{"compound": "BaCa3Si10O6N12", "space_group": "P1", "method": "r²SCAN", "electron band mass [m₀]": 0.93}
{"compound": "PdEu₂RaO₅", "space_group": "P4/mbm", "method": "r²SCAN", "electron band mass [m₀]": 12.00}
{"compound": "Cu₂GdLaO₄", "space_group": "P3̄m1", "method": "r²SCAN", "electron band mass [m₀]": 1.20}
{"compound": "CsLiMoO4", "space_group": "P63", "method": "r²SCAN", "electron band mass [m₀]": 8.30}